- interstitial H near the interface of amorphous Al2O3 on bixbyite In2O3(001), 0.6 Å into the amorphous Al2O3 from interface 2, bonded to 1 O at charge +1, bonded to 2 Al at charge -1: TASK (remark: one site in one model; one charge is only metastable; the same calculation in HSE06 missed its lab check) transition level above valence band of bixbyite In2O3 (+1/0) 5.39 eV